r2SCAN predicts that AgBa₈Pd₂ in C2/m, monoclinic has an electric field gradient (EFG) V_zz at palladium nuclei of -5.27 ×10²¹ V/m², an asymmetry parameter of the electric field gradient at Pd of 0.28, a magnitude of e²qQ/h at the Pd site of 84.1 MHz, a maximum palladium nuclear quadrupole resonance (NQR) frequency of 24.8 MHz, an electric field gradient (EFG) V_zz at silver nuclei of 4.16 ×10²¹ V/m² and an asymmetry parameter of the electric field gradient at Ag of 0.74. r²SCAN with HSE06 band edges predicts that vanadium incorporated on the Sr sublattice in ordered Ba₀.₇₅Sr₀.₂₅O in Cmmm, orthorhombic (remark: further charges may be stable) has a zero-phonon line for hole capture in charge state +2 of 2.30 eV, a relaxation energy for hole capture in charge state +2 of 1.11 eV, an average phonon energy for hole capture in charge state +2 of 63 meV, a Huang–Rhys factor (lower bound) for hole capture in the +2 charge state of 17.6, a classical nonradiative hole-trapping barrier (defect charge +2 before capture) of 0.32 eV and an emission maximum assuming radiative hole capture by a center of charge +2 of 1.19 eV.